GaReZn4 in F-43m by PBEsol => ρ_calc 10.38 g/cm3, average nearest-neighbor distance 2.575 Å, cell length a 6.919 Å, average nearest-neighbor distance at the 6-coordinate Zn site 2.446 Å
BiPtTe in P213, biaxially strained by +0.5% in the (001) plane by PBE => ρ_calc 11.33 g/cm3, average nearest-neighbor distance 2.788 Å, shortest Bi–X distance (X in the first shell) 2.826 Å, distance from bismuth to the furthest atom in its first coordination sphere 3.024 Å, (001) out-of-plane strain -0.429 %; vs experimental value: unstrained BiPtTe (maslovite, Pa-3): density 11.81 g/cm³ (calculated from X-ray cell)
Nb2CB in R-3m by r2SCAN => ρ_calc 7.383 g/cm3, average nearest-neighbor distance 2.265 Å, cell length a 3.209 Å, cell parameter along the c axis 15.78 Å, average nearest-neighbor distance at the 6-coordinate Nb site 2.272 Å
CrMoTe6 in Fm-3m by PBE => ρ_calc 5.079 g/cm3, average nearest-neighbor distance 2.630 Å, cell length a 10.61 Å, average nearest-neighbor distance at the 2-coordinate Te site 2.653 Å
LaMg4NaSb4 in P2/m by PBEsol => ρ_calc 4.343 g/cm3, average nearest-neighbor distance 2.922 Å, cell length a 7.535 Å, b lattice parameter 4.678 Å, cell parameter along the c axis 8.095 Å, conventional unit-cell parameter β 90.32 degrees
ZnCdTe2 in P3m1 by r2SCAN => ρ_calc 5.634 g/cm3, average nearest-neighbor distance 2.703 Å, cell length a 4.463 Å, cell parameter along the c axis 7.398 Å, average nearest-neighbor distance at the 4-coordinate Te site 2.749 Å
NiPtTa2Si2 in P21/m by PBEsol => ρ_calc 13.26 g/cm3, average nearest-neighbor distance 2.404 Å, cell length a 6.282 Å, b lattice parameter 3.739 Å, cell parameter along the c axis 7.168 Å, conventional unit-cell parameter β 92.07 degrees
NiSi in Fm-3m by PBE => ρ_calc 5.409 g/cm3, average nearest-neighbor distance 2.370 Å, cell length a 4.741 Å, minimum distance from Ni to any other atom 2.370 Å; vs experimental value: NiSi (Pnma): density 5.92 g/cm³